formula & case & functional & chlorine-carbon distance in the transition-state geometry, for the bond that breaks [Å] & lower-bound estimate of the imaginary harmonic frequency at the transition state [1/cm] \\
\hline
clean WC(0001), W-terminated & etch step CH3Cl(g) → CH3 (on 3 W) + Cl (on 3 W) (CH3Cl breaking its C-Cl bond), 0.88 nm² supercell & r2SCAN+rVV10 & 2.08 & 411 \\